ωB97M-V//r²SCAN+rVV10 run on OH-terminated amorphous SiO2 (4.1 OH/nm²), reaction O-SiH2I* + H2O → O-SiH2(OH)* + HI (co-reactant's ligand exchange; following O-H* + SiH2I2 → O-SiH2I* + HI; the grafted Si is bonded to one O of the surface), 1.45 nm² surface cell (remark: not checked against measurements; one patch of a glass that a learned potential made) finished: adsorption energy before reaction (negative if bound) = -0.49 eV, reaction energy (from the separated reactants to the separated products) = -0.26 eV, reaction energy (from the separated reactants to the adsorbed products, before desorption) = -0.65 eV, desorption energy of the gaseous product = 0.40 eV
RPBE on r²SCAN geometries run on hexagonal ruthenium in P63/mmc, Ru-site Rh at the energy barrier top for 1/3[1-100] shear on (0001) (remark: not checked against measurements; the reference site may not be converged) finished: segregation energy (on the site nearest the fault plane, negative if bound) = -0.170 eV
r2SCAN run on bixbyite indium oxide in Ia-3, interstitial Mn diffusion, path: the lowest for long-range travel, charge +2 (remark: not checked against measurements) finished: migration barrier = 0.72 eV, migration volume (positive if pressure raises the barrier) = 5.7 Å³
HSE06 on r²SCAN geometries run on low-density a-InGaZnO4 (ρ = 5.53 g/cm³), O atom (bonded to 1 In, 1 Ga and 2 Zn; 3.62 Å from the defect) at interstitial H (charge +1; as a hydroxyl; nearest metals In at 2.5 Å, Zn at 2.6 Å, In at 2.6 Å, Zn at 2.7 Å and Ga at 2.9 Å) (remark: such values missed their lab check; a learned potential made the glass; includes a lasting rearrangement of the glass) finished: quadrupole coupling C_Q of ¹⁷O = -2.76 MHz
r2SCAN run on Σ17 (410)[001] symmetric tilt boundary of a rock-salt ZrN bicrystal (remark: not checked against measurements) finished: work of separation to the crystal's plain, relaxed faces = 1.68 J/m², work of cleaving the perfect crystal on the boundary's planes = 3.93 J/m²
HSE06 on r²SCAN geometries run on hexagonal cadmium sulfide in P63mc, slip by 1/3[-12-10] on the (10-10) plane, slip between atomic layers 2.36 Å apart, 2% in-plane biaxial compression (remark: not checked against measurements) finished: unstable stacking fault energy (relaxed only along the normal) = 528 mJ/m²
transition-state theory on RPBE//r²SCAN+rVV10 run on dimer-reconstructed Si(100)-(2×1) surface with each dimer atom capped by one F, etch step F2(g) → F (on a further Si) + F (on its neighbour Ge and a further Si), with the surface's Ge-Si parted (the first reaction of F2 near the Si-Ge back bond of (*Ge)(*Si)SiF2; once the site has reacted with 1 F2; Ge in place of one of the site's Si neighbours), 1.18 nm² surface cell (remark: r2SCAN+rVV10 missed its lab check on barriers; another bond may react more easily; the saddle may be that of another motion) finished: log10 of the rate of crossing the barrier in s⁻¹ (from the gas at 1 Torr, per free site, 25 °C) = -1.2, log10 of the rate of crossing the barrier in s⁻¹ (from the gas at 1 Torr, per free site, 250 °C) = 0.9, log10 of the rate of crossing the barrier in s⁻¹ (from the gas at 1 Torr, per free site, 600 °C) = 2.1
transition-state theory on ωB97M-V//r²SCAN+rVV10 run on a-Al2O3 with a surface OH coverage of 7.2 per nm², reaction O-H* + Ru(EtCp)2 → O-Ru(EtCp)* + EtCpH (Ru(EtCp)2 = bis(ethylcyclopentadienyl)ruthenium) at a full inhibitor layer of butylphosphonic acid (bound by BuPO3H2 + OH* → PC4H10O3* + H2O; 5.4 per nm²), less one molecule per cell,, at a gas pressure of 10 Pa, in a 1.11 nm² simulation cell (remark: not checked against measurements; a structure isn't fully relaxed; from a constrained structure, not a true saddle; one patch of a glass that a learned potential made; the reference layer relaxed to a lower form; the slab has a lower form; with estimated vibrations) finished: log10 of the rate constant of the reaction from the adsorbed state in s⁻¹ (250 °C) = -45.7
r²SCAN+rVV10//rev-vdW-DF2 run on CH3O overlayer on IrAl(110) with both Al and Ir exposed, surface cell area 1.02 nm² (remark: not checked against measurements) finished: mean formation energy per adsorbate (1.0 per nm², against CH4(g), H2O(g) and H2(g)) = 0.34 eV, mean formation energy per adsorbate (2.9 per nm², against CH4(g), H2O(g) and H2(g)) = 0.34 eV, mean formation energy per adsorbate (3.9 per nm², against CH4(g), H2O(g) and H2(g)) = 0.39 eV, mean formation energy per adsorbate (5.9 per nm², against CH4(g), H2O(g) and H2(g)) = 0.44 eV
rev-vdW-DF2//r²SCAN+rVV10 run on Ga-adatom-stabilized clean GaN(000-1)-(2×2) surface, reaction Al(CH3)3(g) → Al(CH3)2* + CH3* (dissociative adsorption; Al(CH3)2 goes to the N rest atom and CH3 to the Ga adatom) at an adatom and the nearest rest atom (bare Ga and bare N), 1.05 nm² surface cell (remark: r2SCAN+rVV10 missed its lab check on barriers; a barrierless path may exist) finished: activation barrier (from the adsorbed state) = 0.02 eV, transition-state energy (relative to the separated reactants) = -2.35 eV, reverse barrier = 1.12 eV
RPBE run on dangling bond on a Ge atom back-bonded to three O atoms near the interface between nitrided GeO2 and Ge(001), 5.1 Å into the amorphous GeO2 from interface 1, total charge 0, reaction: Ge• + H2 → Ge-H + H (remark: one path at one site in one model; the end was held apart, and is no minimum; a doubtful saddle; no saddle lies above both ends; not checked against measurements) finished: reverse barrier = 0.00 eV
HSE06 run on 2H-aluminum nitride, H–O defect pair (H_i–O_N), charge +1, spin 1/2, about Cs symmetry, nucleus: Al with 4 N at 1.88 to 1.90 Å, 3.96 Å from the atom with the most spin, mean of 2 alike (remark: this charge is never the stable one) finished: net spin on the atom (in its Voronoi cell) = 0.013 electrons, net s spin on the atom (in its PAW sphere) = 0.003 electrons, net p spin on the atom (in its PAW sphere) = 0.007 electrons, net d spin on the atom (in its PAW sphere) = 0.002 electrons
B3LYP-D4/C-PCM run on first transition state in the aqueous cleavage of the Mo-O bond of MoO2(OH)-OMoO2OH (a cluster model of MoO3) by acetic acid, 3 further explicit waters, etchant at 1 mol/L, a path on which the metal first binds the new group; at this point: Mo-O forms and H transfer finished: Mo-O distance (bond to the leaving group) = 1.902 Å, magnitude of the imaginary frequency = 607 cm-1, Mo-O distance (forming bond) = 2.579 Å, angle between the forming bond and the bond to the leaving group = 75 degrees
r²SCAN with half a core hole run on a-Ga2O3, O atom (of those within 4 Å) whose 1s level changes most at an O vacancy (charge +2) (remark: such values missed their lab check; a learned potential made the glass; some sites aren't minima in HSE06; some sites include a lasting rearrangement of the glass) finished: shift of the centroid of the O K-edge absorption (relative to the same atom without the defect, mean over 16 sites) = -0.13 eV, shift of the centroid of the O K-edge absorption (relative to the same atom without the defect, lowest of 16 sites) = -0.50 eV, shift of the centroid of the O K-edge absorption (relative to the same atom without the defect, highest of 16 sites) = 0.65 eV, scatter (1σ) of the shift of the centroid of the O K-edge absorption (over 16 sites) = 0.33 eV
HSE06 run on monoclinic hafnium oxide, B in an interstitial position (B_i), charge +2, spin 1/2, about C1 symmetry, nucleus: O with 1 B at 1.48 Å and 3 Hf at 2.20 to 2.26 Å, 1.48 Å from the atom with the most spin (remark: this charge is never the stable one) finished: principal ¹⁷O hyperfine value (smallest in size) = -10.2 MHz, principal ¹⁷O hyperfine value (middle in size) = -10.5 MHz, principal ¹⁷O hyperfine value (largest in size) = -28.6 MHz, core-polarization part of the isotropic ¹⁷O hyperfine coupling = 3.91 MHz
RPBE run on B replacing Si at the coincidence heterointerface of the tetragonal polymorph of MoSi2, (110) face, and the Ta-terminated (0001) face of WC-prototype TaN, area per solute 0.71 nm², supercell with 4:9 surface cells, rotation angle 0.1°, in-plane strains in TaN of 2.8% and 2.5% (remark: not checked against measurements; an idealized interface, with no sites tried inside the TaN) finished: segregation energy from a substitutional site in bulk MoSi2 (negative if bound) (most stable site) = -1.06 eV